Relaxed structures from a DFT study of these cases:
- an S vacancy with added N near the interface of amorphous HfO2 on monolayer MoS2
- an S vacancy near the interface of amorphous HfO2 on monolayer MoS2

They can include metastable forms and reference structures, such as a clean host or a free molecule. Learned potentials proposed many of the starting structures, and made any amorphous part.

A periodic cell (H8Hf46Mo16NO96S31, charge -3), relaxed in r2SCAN+rVV10:
198
Lattice="12.6898 0 0 0 10.9897 0 0 0 19.6023" pbc="T T T"
S 4.57 1.508 1.342
S 12.624 9.76 1.393
S 1.421 1.497 1.532
S 7.748 1.465 1.492
S 6.158 4.21 1.522
S 9.373 4.183 1.512
S 12.528 4.229 1.54
S 1.42 6.983 1.522
S 4.559 7.012 1.548
S 7.728 6.958 1.509
S 10.902 6.997 1.536
S 9.362 9.71 1.519
S 3.027 9.767 1.5
S 6.169 9.775 1.515
S 10.95 1.486 1.557
S 3.015 4.243 1.553
Mo 3.092 0.635 3.033
Mo 6.078 0.629 3.032
Mo 4.588 3.216 3.05
Mo 1.431 8.847 3.05
Mo 11.107 8.925 3.026
Mo 12.539 0.492 3.069
Mo 9.326 0.552 3.065
Mo 1.436 3.334 3.106
Mo 7.772 3.302 3.062
Mo 10.939 3.319 3.115
Mo 9.277 5.991 3.067
Mo 3.004 6.075 3.096
Mo 6.148 6.056 3.073
Mo 12.523 6.071 3.074
Mo 7.696 8.789 3.051
Mo 4.604 8.857 3.078
N 4.587 1.492 4.076
S 9.361 9.651 4.541
S 1.449 1.46 4.603
S 7.703 1.471 4.619
S 6.152 4.184 4.619
S 1.423 7.003 4.628
S 4.593 7.007 4.633
S 7.729 6.973 4.615
S 10.89 7.034 4.555
S 3.033 9.798 4.62
S 6.161 9.799 4.639
S 10.903 1.448 4.658
S 3.064 4.206 4.661
S 9.328 4.205 4.667
S 12.529 4.26 4.651
S 12.621 9.713 4.679
H 8.987 10.128 6.603
H 11.505 7.404 6.67
H 8.937 3.378 7.119
O 2.478 2.03 7.273
H 6.271 5.421 7.347
O 11.884 10.674 7.343
O 12.021 2.575 7.426
O 12.182 7.48 7.368
O 9.127 10.733 7.35
Hf 10.677 1.193 7.461
O 1.548 4.731 7.637
O 6.653 6.283 7.576
O 3.616 6.59 7.621
O 5.305 3.842 7.792
O 8.885 2.822 7.92
O 4.278 9.745 7.851
O 1.882 9.728 8.002
Hf 3.564 4.696 8.216
Hf 3.069 0.472 8.309
O 5.136 1.055 8.264
Hf 1.022 2.822 8.368
O 11.006 4.95 8.393
Hf 12.635 9.256 8.403
O 7.526 8.942 8.493
Hf 6.562 2.563 8.636
Hf 0.076 5.801 8.562
Hf 3.235 8.166 8.66
Hf 5.952 10.185 8.841
O 1.287 7.453 9.111
O 7.466 0.646 9.242
O 1.031 1.074 9.316
Hf 7.163 7.014 9.266
O 10.385 0.735 9.4
O 9.077 6.394 9.428
O 10.681 8.825 9.424
Hf 9.078 10.042 9.373
O 2.982 3.181 9.58
O 7.429 4.383 9.572
Hf 9.564 4.365 9.613
O 5.258 8.034 9.601
O 0.629 4.23 9.976
O 3.629 5.564 10.116
O 3.149 0.14 10.321
O 12.139 6.517 10.439
O 0.422 9.658 10.373
O 5.924 2.506 10.514
O 11.103 3.175 10.59
O 3.035 8.258 10.81
O 5.772 10.541 10.783
Hf 10.174 7.331 10.937
O 8.411 8.512 10.852
O 8.534 2.628 10.999
O 6.48 6.203 11.111
Hf 1.143 0.477 11.2
Hf 0.848 7.881 11.195
Hf 10.284 1.536 11.289
Hf 4.584 6.895 11.326
O 8.847 10.902 11.304
Hf 7.08 1.04 11.418
Hf 2.825 4.015 11.392
O 10.211 5.314 11.396
Hf 6.792 4.136 11.55
Hf 12.152 4.666 11.642
Hf 4.011 10.131 11.844
O 1.453 5.502 11.973
O 1.748 2.281 12.087
O 11.605 8.226 12.135
O 12.013 0.731 12.184
O 4.81 4.303 12.224
O 5.234 8.564 12.478
O 2.059 10.228 12.509
Hf 8.223 9.274 12.758
O 6.811 2.419 13.029
O 8.155 4.655 13.027
O 9.247 7.372 12.994
O 4.516 0.551 13.067
O 1.467 7.888 13.066
O 3.717 6.557 13.18
O 7.12 10.871 13.191
O 9.776 1.678 13.281
O 12.284 3.578 13.367
O 9.921 9.813 13.513
O 2.727 4.033 13.653
O 12.162 6.148 13.682
Hf 1.745 6.075 14.017
Hf 11.146 0.347 14.133
Hf 1.292 2.588 14.138
Hf 11.02 7.932 14.072
O 5.991 5.947 14.176
Hf 8.502 2.994 14.282
Hf 5.018 7.759 14.343
Hf 4.59 4.478 14.429
Hf 8.03 6.265 14.394
O 7.172 8.297 14.401
Hf 1.576 9.445 14.405
Hf 5.869 0.859 14.463
O 12.224 9.582 14.541
O 1.68 0.531 14.665
O 3.526 9.076 14.857
O 4.745 2.495 15.086
O 9.973 6.159 15.143
Hf 11.534 4.769 15.195
O 12.41 1.751 15.328
O 0.904 4.553 15.333
O 10.158 3.255 15.448
O 1.311 7.528 15.409
O 7.502 1.766 15.538
O 7.784 4.511 15.498
O 3.382 5.794 15.491
O 5.68 10.258 15.669
O 10.155 0.516 15.798
O 9.909 8.686 15.871
O 2.228 2.59 16.093
O 5.218 7.761 16.36
O 11.96 6.516 16.463
O 7.832 6.9 16.47
O 5.263 4.492 16.551
Hf 7.063 8.851 16.635
Hf 1.257 0.71 16.716
O 1.615 9.668 16.655
Hf 3.882 9.504 16.869
Hf 11.196 2.066 17.038
Hf 4.204 2.467 17.066
Hf 10.143 7.102 17.133
O 8.059 10.505 17.111
O 11.802 4.06 17.158
O 3.322 0.523 17.262
Hf 1.196 3.975 17.305
Hf 7.188 5.039 17.337
Hf 0.796 7.722 17.287
O 12.05 0.106 17.374
Hf 10.232 10.173 17.367
Hf 7.712 1.512 17.526
Hf 3.783 5.98 17.46
O 5.766 1.583 17.847
O 1.601 5.912 17.85
O 3.03 7.901 17.785
O 11.565 8.473 17.92
O 0.515 2.193 17.991
O 3.222 3.991 18.022
O 7.843 3.4 18.093
O 5.631 9.341 18.145
O 9.729 1.223 18.173
O 9.134 5.641 18.215
O 8.897 8.502 18.24
O 5.65 6.014 18.491
H 9.487 4.951 18.796
H 5.831 9.974 18.85
H 8.791 8.406 19.197
H 5.759 6.538 19.298

A periodic cell (H8Hf46Mo16NO96S31, charge -3), relaxed in r2SCAN+rVV10:
198
Lattice="12.6898 0 0 0 10.9897 0 0 0 19.6023" pbc="T T T"
S 7.57 1.441 1.337
S 4.444 1.459 1.321
S 1.312 1.423 1.522
S 9.251 4.147 1.519
S 12.4 4.139 1.531
S 2.876 4.176 1.531
S 6.049 4.175 1.5
S 1.31 6.912 1.509
S 7.652 6.941 1.478
S 10.833 6.877 1.471
S 4.449 6.958 1.514
S 2.909 9.707 1.494
S 6.075 9.719 1.514
S 12.459 9.669 1.496
S 9.297 9.753 1.538
S 10.812 1.386 1.605
Mo 2.981 0.584 3.028
Mo 5.992 0.625 2.997
Mo 4.464 3.175 3.023
Mo 7.621 3.182 3.038
Mo 6.056 6.043 3.037
Mo 9.219 6.014 3.046
Mo 10.912 8.691 3.033
Mo 7.662 8.774 3.03
Mo 12.479 0.454 3.092
Mo 9.002 0.657 3.064
Mo 1.307 3.249 3.097
Mo 10.819 3.251 3.113
Mo 2.902 6.012 3.072
Mo 12.409 5.988 3.068
Mo 1.341 8.752 3.055
Mo 4.485 8.792 3.055
N 4.473 1.464 4.054
S 9.27 9.706 4.513
S 1.365 1.407 4.628
S 10.764 1.366 4.645
S 2.946 4.146 4.637
S 6.04 4.16 4.576
S 9.186 4.173 4.628
S 12.41 4.176 4.649
S 1.327 6.915 4.625
S 10.806 6.897 4.61
S 4.494 6.951 4.607
S 7.643 6.957 4.591
S 12.461 9.621 4.604
S 2.937 9.731 4.612
S 6.068 9.75 4.588
S 7.475 1.475 4.733
H 8.995 10.121 6.597
H 11.442 7.428 6.747
H 8.954 3.38 7.104
O 2.513 2.057 7.269
H 6.292 5.429 7.347
O 9.174 10.714 7.346
O 11.939 10.687 7.306
Hf 10.712 1.188 7.429
O 12.043 2.584 7.412
O 12.19 7.509 7.363
O 1.582 4.747 7.627
O 6.683 6.29 7.563
O 3.646 6.597 7.64
O 5.329 3.856 7.799
O 4.309 9.77 7.832
O 8.916 2.834 7.912
O 1.912 9.756 7.989
Hf 3.59 4.7 8.24
Hf 3.104 0.5 8.305
O 5.166 1.072 8.266
Hf 1.039 2.84 8.357
O 11.025 4.98 8.357
Hf 12.664 9.279 8.4
Hf 0.103 5.816 8.549
O 7.559 8.948 8.485
Hf 6.599 2.572 8.62
Hf 3.26 8.196 8.64
Hf 5.984 10.194 8.831
O 1.31 7.481 9.087
O 7.5 0.652 9.23
O 1.059 1.092 9.306
Hf 7.199 7.016 9.255
O 10.42 0.739 9.381
O 9.114 6.415 9.415
O 10.719 8.839 9.419
Hf 9.11 10.05 9.365
O 2.993 3.195 9.597
O 7.468 4.404 9.561
Hf 9.602 4.38 9.587
O 5.296 8.059 9.582
O 0.613 4.25 9.93
O 3.691 5.556 10.142
O 3.183 0.167 10.317
O 12.18 6.533 10.433
O 0.456 9.682 10.367
O 5.965 2.519 10.505
O 11.126 3.186 10.573
O 3.064 8.283 10.778
O 8.445 8.521 10.847
O 5.804 10.551 10.773
Hf 10.211 7.342 10.931
O 8.562 2.636 10.986
O 6.507 6.212 11.105
Hf 1.179 0.503 11.19
Hf 0.88 7.905 11.179
Hf 10.313 1.546 11.271
Hf 4.622 6.946 11.3
O 8.878 10.914 11.296
Hf 7.111 1.049 11.412
Hf 2.914 4.016 11.424
O 10.248 5.327 11.377
Hf 6.845 4.143 11.545
Hf 12.19 4.672 11.624
Hf 4.048 10.171 11.848
O 1.497 5.475 11.962
O 1.791 2.296 12.089
O 11.644 8.244 12.126
O 12.048 0.751 12.169
O 4.873 4.254 12.256
O 5.253 8.59 12.48
O 2.094 10.245 12.498
Hf 8.262 9.286 12.752
O 6.868 2.42 13.031
O 8.201 4.662 13.027
O 9.288 7.384 12.988
O 1.518 7.896 13.042
O 4.566 0.593 13.056
O 3.76 6.55 13.141
O 7.154 10.876 13.185
O 9.813 1.692 13.269
O 12.321 3.591 13.359
O 9.96 9.826 13.505
O 2.774 4.042 13.667
O 12.204 6.164 13.667
Hf 1.788 6.084 13.998
Hf 11.183 0.363 14.116
Hf 1.328 2.602 14.132
Hf 11.061 7.945 14.065
O 6.034 5.954 14.17
Hf 8.541 2.999 14.293
Hf 5.044 7.752 14.334
Hf 4.64 4.482 14.431
Hf 8.071 6.278 14.386
O 7.203 8.307 14.389
Hf 1.614 9.458 14.389
Hf 5.923 0.881 14.465
O 12.264 9.597 14.527
O 1.72 0.546 14.655
O 3.566 9.092 14.841
O 4.788 2.506 15.092
O 10.012 6.172 15.137
Hf 11.575 4.787 15.181
O 12.45 1.763 15.322
O 0.946 4.574 15.324
O 10.204 3.269 15.441
O 1.35 7.542 15.386
O 7.823 4.528 15.496
O 3.441 5.841 15.468
O 7.54 1.782 15.562
O 5.717 10.281 15.665
O 10.2 0.529 15.786
O 9.952 8.701 15.863
O 2.263 2.605 16.088
O 5.256 7.781 16.349
O 11.998 6.54 16.443
O 5.3 4.513 16.549
O 7.875 6.923 16.465
Hf 7.1 8.873 16.618
O 1.65 9.683 16.637
Hf 1.29 0.726 16.703
Hf 3.92 9.525 16.852
Hf 11.232 2.086 17.028
Hf 4.233 2.483 17.065
O 11.841 4.082 17.147
Hf 10.184 7.12 17.13
O 8.096 10.524 17.105
O 3.352 0.536 17.255
Hf 1.234 3.995 17.295
Hf 7.226 5.061 17.329
Hf 0.835 7.74 17.265
O 12.089 0.123 17.372
Hf 3.823 6.006 17.447
Hf 10.269 10.193 17.352
Hf 7.734 1.525 17.573
O 1.642 5.934 17.832
O 3.068 7.925 17.773
O 5.781 1.599 17.856
O 11.613 8.486 17.916
O 0.552 2.213 17.982
O 3.26 4.019 18.012
O 7.873 3.421 18.088
O 5.669 9.36 18.132
O 9.769 1.245 18.162
O 9.173 5.654 18.207
O 8.953 8.526 18.238
O 5.69 6.046 18.481
H 9.518 4.969 18.797
H 5.864 10.005 18.827
H 8.863 8.498 19.203
H 5.828 6.602 19.259

A periodic cell (H8Hf46Mo16NO96S31, charge -2, net moment 1 μB), relaxed in r2SCAN+rVV10:
198
Lattice="12.6898 0 0 0 10.9897 0 0 0 19.6023" pbc="T T T"
S 4.459 1.489 1.321
S 1.316 1.472 1.526
S 7.641 1.467 1.488
S 2.894 4.217 1.536
S 6.053 4.211 1.502
S 9.264 4.198 1.53
S 12.427 4.206 1.534
S 10.84 6.942 1.494
S 1.327 6.968 1.506
S 4.462 6.991 1.529
S 7.647 6.962 1.488
S 2.906 9.743 1.493
S 9.254 9.742 1.509
S 12.44 9.729 1.491
S 6.065 9.755 1.524
S 10.848 1.485 1.552
Mo 2.986 0.618 3.024
Mo 5.965 0.633 3.021
Mo 4.479 3.205 3.024
Mo 7.643 3.301 3.049
Mo 1.329 8.802 3.048
Mo 7.641 8.791 3.039
Mo 10.854 8.789 3.025
Mo 12.426 0.541 3.084
Mo 9.23 0.573 3.065
Mo 1.324 3.297 3.096
Mo 10.837 3.303 3.108
Mo 9.226 6.048 3.051
Mo 2.904 6.054 3.078
Mo 6.063 6.056 3.051
Mo 12.44 6.055 3.067
Mo 4.483 8.827 3.063
N 4.48 1.482 4.056
S 9.243 9.685 4.55
S 1.362 1.446 4.614
S 7.582 1.476 4.611
S 2.958 4.182 4.635
S 6.038 4.188 4.596
S 9.216 4.226 4.627
S 12.434 4.239 4.643
S 1.338 6.979 4.627
S 4.499 6.985 4.612
S 7.643 6.975 4.601
S 10.818 6.967 4.584
S 12.438 9.68 4.587
S 2.921 9.774 4.61
S 6.059 9.779 4.606
S 10.805 1.451 4.655
H 8.987 10.119 6.635
H 11.399 7.427 6.787
H 8.974 3.381 7.122
O 2.505 2.039 7.253
O 11.912 10.668 7.295
O 12.048 2.573 7.382
H 6.289 5.414 7.37
O 12.176 7.499 7.362
O 9.153 10.745 7.354
Hf 10.711 1.186 7.489
O 1.58 4.742 7.621
O 6.69 6.279 7.559
O 3.643 6.591 7.633
O 5.327 3.849 7.794
O 4.304 9.763 7.827
O 8.922 2.81 7.911
O 1.903 9.75 7.977
Hf 3.588 4.696 8.242
Hf 3.099 0.491 8.302
O 5.167 1.063 8.256
Hf 1.04 2.832 8.348
O 11.015 4.968 8.354
Hf 12.657 9.271 8.399
O 7.559 8.945 8.48
Hf 6.591 2.566 8.634
Hf 0.097 5.804 8.553
Hf 3.253 8.19 8.634
Hf 5.978 10.185 8.832
O 1.301 7.477 9.078
O 7.496 0.647 9.24
O 1.044 1.085 9.299
Hf 7.195 7.013 9.255
O 10.436 0.717 9.411
O 9.108 6.406 9.421
O 10.709 8.828 9.416
Hf 9.102 10.04 9.383
O 2.984 3.182 9.587
O 7.467 4.386 9.56
Hf 9.6 4.374 9.599
O 5.293 8.054 9.577
O 0.6 4.239 9.918
O 3.69 5.541 10.14
O 3.172 0.156 10.313
O 12.181 6.524 10.437
O 0.445 9.676 10.362
O 5.952 2.511 10.509
O 11.121 3.173 10.577
O 3.059 8.272 10.771
O 8.44 8.514 10.848
O 5.793 10.544 10.771
Hf 10.209 7.332 10.933
O 8.558 2.627 10.998
O 6.501 6.202 11.098
Hf 1.17 0.495 11.186
Hf 0.876 7.903 11.176
Hf 10.311 1.54 11.296
Hf 4.616 6.936 11.297
O 8.876 10.905 11.304
Hf 7.105 1.039 11.414
Hf 2.92 3.993 11.425
O 10.25 5.317 11.379
Hf 6.839 4.135 11.546
Hf 12.193 4.658 11.627
Hf 4.038 10.158 11.844
O 1.502 5.443 11.962
O 1.788 2.282 12.087
O 11.641 8.237 12.127
O 12.046 0.738 12.183
O 4.872 4.243 12.259
O 5.245 8.579 12.479
O 2.08 10.227 12.491
Hf 8.261 9.275 12.755
O 4.548 0.586 13.05
O 6.859 2.413 13.029
O 8.199 4.656 13.022
O 9.285 7.372 12.986
O 1.513 7.874 13.038
O 3.758 6.537 13.14
O 7.143 10.862 13.179
O 9.812 1.675 13.284
O 12.316 3.569 13.361
O 9.958 9.813 13.512
O 2.779 4.017 13.67
O 12.202 6.142 13.658
Hf 1.79 6.063 13.993
Hf 11.185 0.342 14.128
Hf 1.328 2.582 14.133
Hf 11.062 7.926 14.062
O 6.031 5.939 14.173
Hf 8.542 2.996 14.276
Hf 5.039 7.737 14.33
Hf 4.642 4.46 14.435
Hf 8.066 6.266 14.386
O 7.199 8.296 14.388
Hf 1.612 9.439 14.385
Hf 5.908 0.865 14.452
O 12.262 9.575 14.538
O 1.717 0.526 14.657
O 3.564 9.079 14.837
O 4.79 2.487 15.108
O 10.01 6.153 15.131
Hf 11.575 4.765 15.175
O 12.449 1.744 15.329
O 0.946 4.551 15.321
O 10.197 3.253 15.447
O 1.359 7.521 15.382
O 7.539 1.767 15.533
O 7.82 4.511 15.496
O 3.442 5.817 15.469
O 5.717 10.272 15.66
O 10.193 0.514 15.797
O 9.942 8.689 15.866
O 2.267 2.581 16.093
O 5.255 7.772 16.35
O 11.999 6.526 16.426
O 7.868 6.905 16.462
O 5.301 4.493 16.564
Hf 7.096 8.861 16.604
O 1.65 9.663 16.638
Hf 1.29 0.705 16.706
Hf 3.915 9.501 16.848
Hf 11.233 2.069 17.03
Hf 4.24 2.452 17.079
O 11.841 4.067 17.149
Hf 10.182 7.098 17.114
O 8.091 10.506 17.128
O 3.354 0.516 17.269
Hf 1.235 3.972 17.292
Hf 7.22 5.046 17.326
Hf 0.836 7.718 17.257
O 12.086 0.104 17.382
Hf 3.819 5.981 17.446
Hf 10.269 10.17 17.356
Hf 7.753 1.522 17.513
O 1.639 5.911 17.835
O 3.069 7.901 17.777
O 5.807 1.567 17.868
O 11.612 8.46 17.918
O 0.549 2.194 17.989
O 3.261 3.99 18.021
O 7.865 3.409 18.103
O 5.667 9.365 18.131
O 9.763 1.235 18.174
O 9.173 5.643 18.211
O 8.952 8.497 18.237
O 5.685 6.044 18.486
H 9.529 4.917 18.74
H 5.865 10.118 18.705
H 5.827 6.672 19.206
H 8.827 8.365 19.185

A periodic cell (H8Hf46Mo16NO96S31, charge -1), relaxed in r2SCAN+rVV10:
198
Lattice="12.6898 0 0 0 10.9897 0 0 0 19.6023" pbc="T T T"
S 4.469 1.428 1.333
S 1.326 1.414 1.528
S 7.646 1.414 1.492
S 2.902 4.161 1.542
S 6.057 4.159 1.504
S 9.265 4.151 1.525
S 12.437 4.155 1.532
S 1.334 6.912 1.519
S 4.467 6.934 1.54
S 7.65 6.915 1.498
S 10.848 6.897 1.497
S 2.915 9.686 1.507
S 6.069 9.688 1.528
S 9.261 9.689 1.515
S 12.447 9.674 1.498
S 10.851 1.431 1.552
Mo 2.99 0.559 3.039
Mo 5.98 0.567 3.029
Mo 4.491 3.151 3.033
Mo 10.858 8.739 3.037
Mo 9.233 0.512 3.071
Mo 12.435 0.489 3.088
Mo 1.328 3.241 3.101
Mo 7.65 3.249 3.053
Mo 10.845 3.261 3.105
Mo 2.915 5.997 3.092
Mo 6.066 6 3.062
Mo 9.239 5.999 3.054
Mo 12.438 5.997 3.074
Mo 1.334 8.751 3.062
Mo 4.491 8.767 3.08
Mo 7.656 8.751 3.052
N 4.491 1.422 4.068
S 1.365 1.393 4.629
S 7.592 1.425 4.618
S 2.96 4.12 4.646
S 6.048 4.131 4.608
S 9.224 4.177 4.629
S 1.338 6.92 4.64
S 4.505 6.925 4.633
S 7.652 6.923 4.611
S 10.823 6.914 4.596
S 9.253 9.636 4.571
S 12.442 9.632 4.603
S 2.928 9.714 4.628
S 6.065 9.721 4.625
S 10.811 1.408 4.65
S 12.438 4.183 4.65
H 8.984 10.119 6.662
H 11.306 7.439 6.898
H 8.992 3.397 7.134
O 2.493 2.046 7.236
O 11.9 10.67 7.276
O 12.05 2.578 7.351
H 6.284 5.424 7.399
O 12.148 7.513 7.365
O 9.145 10.773 7.353
Hf 10.713 1.194 7.515
O 6.693 6.294 7.55
O 1.579 4.758 7.609
O 3.636 6.611 7.626
O 5.323 3.87 7.788
O 4.302 9.783 7.817
O 8.93 2.814 7.912
O 1.899 9.77 7.965
Hf 3.096 0.51 8.301
O 5.164 1.081 8.251
Hf 1.034 2.847 8.338
Hf 3.585 4.716 8.251
O 11.011 4.982 8.342
Hf 12.654 9.287 8.4
O 7.558 8.963 8.473
Hf 6.585 2.582 8.639
Hf 0.094 5.817 8.555
Hf 3.249 8.211 8.629
Hf 5.975 10.202 8.832
O 1.294 7.499 9.063
O 7.494 0.665 9.24
O 1.034 1.102 9.292
Hf 7.194 7.03 9.253
O 10.45 0.719 9.424
O 9.107 6.423 9.418
O 10.703 8.842 9.409
Hf 9.096 10.053 9.392
O 2.975 3.194 9.579
O 7.467 4.401 9.554
Hf 9.6 4.391 9.6
O 5.29 8.073 9.571
O 0.589 4.254 9.905
O 3.693 5.551 10.142
O 3.164 0.172 10.309
O 12.183 6.539 10.437
O 0.44 9.694 10.358
O 5.946 2.53 10.509
O 11.119 3.186 10.573
O 3.054 8.286 10.763
O 8.437 8.53 10.844
O 5.787 10.563 10.769
Hf 10.208 7.346 10.932
O 8.556 2.645 10.999
O 6.497 6.219 11.093
Hf 1.165 0.513 11.183
Hf 0.874 7.923 11.171
Hf 10.308 1.558 11.304
Hf 4.613 6.958 11.294
O 8.873 10.923 11.306
Hf 7.101 1.056 11.413
Hf 2.928 4 11.428
O 10.251 5.331 11.375
Hf 6.84 4.154 11.544
Hf 12.194 4.67 11.626
Hf 4.034 10.178 11.844
O 1.505 5.444 11.957
O 1.787 2.297 12.084
O 11.639 8.255 12.123
O 12.045 0.754 12.188
O 4.875 4.256 12.263
O 5.239 8.597 12.478
O 2.074 10.241 12.485
Hf 8.261 9.293 12.754
O 4.542 0.612 13.043
O 6.858 2.43 13.027
O 8.197 4.676 13.02
O 9.284 7.389 12.983
O 1.511 7.886 13.032
O 3.759 6.551 13.138
O 7.138 10.877 13.174
O 9.812 1.691 13.289
O 12.313 3.579 13.36
O 9.958 9.829 13.513
O 12.2 6.153 13.649
O 2.782 4.028 13.67
Hf 1.791 6.074 13.986
Hf 11.186 0.356 14.129
Hf 1.329 2.594 14.131
Hf 11.063 7.939 14.056
O 6.03 5.956 14.18
Hf 8.543 3.016 14.271
Hf 5.038 7.754 14.328
Hf 5.904 0.885 14.443
Hf 4.644 4.473 14.433
Hf 8.065 6.284 14.384
O 7.198 8.315 14.387
Hf 1.61 9.452 14.378
O 12.261 9.588 14.542
O 1.717 0.539 14.657
O 3.562 9.095 14.832
O 4.792 2.505 15.114
O 10.007 6.169 15.127
Hf 11.575 4.779 15.168
O 12.452 1.758 15.334
O 0.945 4.564 15.317
O 1.367 7.534 15.376
O 7.537 1.786 15.525
O 10.195 3.269 15.451
O 7.821 4.527 15.497
O 3.442 5.827 15.469
O 5.717 10.291 15.649
O 10.191 0.533 15.801
O 9.936 8.709 15.867
O 2.271 2.595 16.095
O 11.998 6.548 16.41
O 5.255 7.795 16.355
O 7.864 6.927 16.463
O 5.3 4.506 16.578
Hf 7.094 8.888 16.588
O 1.649 9.676 16.637
Hf 1.289 0.719 16.706
Hf 3.908 9.514 16.84
Hf 11.234 2.087 17.029
Hf 4.242 2.463 17.081
Hf 10.18 7.113 17.105
O 8.089 10.526 17.142
O 11.842 4.086 17.15
Hf 0.834 7.732 17.246
O 3.353 0.53 17.276
Hf 1.236 3.986 17.286
Hf 7.215 5.066 17.32
O 12.084 0.12 17.392
Hf 3.817 5.993 17.441
Hf 10.269 10.185 17.35
Hf 7.759 1.549 17.498
O 1.637 5.926 17.837
O 3.072 7.916 17.786
O 5.812 1.569 17.877
O 11.612 8.47 17.922
O 0.552 2.212 17.995
O 3.261 4.002 18.029
O 7.848 3.431 18.121
O 5.662 9.431 18.126
O 9.761 1.265 18.18
O 9.178 5.656 18.212
O 8.954 8.509 18.238
O 5.685 6.078 18.494
H 5.855 10.274 18.561
H 9.547 4.892 18.67
H 5.843 6.804 19.109
H 8.828 8.362 19.182
